DFT results

Crystal & Space group & System & Theory & Remark & Result \\
\hline
Co$_{7}$Ge$_{2}$Si$_{2}$ & P-6m2, #187 & - & r²SCAN & - & cell parameter a 3.866 Å; unit cell dimension c 10.01 Å \\
GaAu$_{2}$Sr$_{5}$ & Fmmm, #69 & neutral vacant Ga site (VGa), 32-atom supercell, elemental reference states & GGA-PBEsol & doubtful: it relaxed to a cell whose proportions differ from the given one's by over 8% & E$_{f}$ 1.16 eV \\
ordered Ta$_{0.5}$Nb$_{2.5}$Te$_{4}$ & Pm, #6 & - & PET-OMat-S (machine-learned potential) & - & polycrystalline transverse sound velocity 2.121 km s⁻¹; Debye temperature from elastic constants 235.2 K \\
CaPd2P2 & P2/m & Ta substituting for Ca, 1 in 6 & r²SCAN & - & density of states within about 0.4 eV of the Fermi energy 0.370 states/eV per atom \\
Cu$_{3}$Pd & I4/mmm, #139 & (100) slab, 3.7 Å thick film & r²SCAN & doubtful: the k-mesh, or the interpolation on it, may be too coarse & work function 4.89 eV \\
Ru$_{2}$La$_{2}$CGe$_{2}$ & C2/m, #12 & substitutional Y on the La site (YLa), 1 in every 8 substituted & r²SCAN & - & density of states within about 0.4 eV of the Fermi energy 0.474 states/eV per atom \\
zircon-type ScAsO$_{4}$ & I4$_{1}$/amd, #141 & substitutional Si on the As site (SiAs), 16.7% Si-doped & GGA-PBEsol & - & total spin magnetic moment of the cell 1 Bohr magnetons; maximum atom-resolved spin moment 0.153 Bohr magnetons \\
NbTl$_{2}$CsTe$_{3}$Se & Cm, #8 & - & HSE & - & E$_{f}$ -0.67 eV per atom \\